Simulation summary

With r²SCAN+rVV10//rev-vdW-DF2, we obtain for the reaction Ru(dmbd)(CO)3* + O* → Ru(CH3C(CH)C(CH2)CH3)(CO)3* + OH* on Ru(10-15) (dmbd: 2,3-dimethylbutadiene) (remark: this method puts whole depositions too far uphill) a reaction energy (each species adsorbed separately) of -1.10 eV. Calculations on the reaction Mo(PhEt)2 → C16H19Mo* + H* (by C-H scission; Mo(PhEt)2 = bis(ethylbenzene)molybdenum) at a full inhibitor layer of butanethiol (bound by BuSH → C4H9* + S* + ½ H2; 2.7 per nm²) on clean W(110) (simulation cell cross-section 1.48 nm²) with optB88-vdW//r²SCAN+rVV10 (remark: not checked against measurements; a structure isn't fully relaxed; the inhibitors move aside, over an unknown barrier) yield a reaction energy (from the separated reactants to the adsorbed products) of -0.62 eV.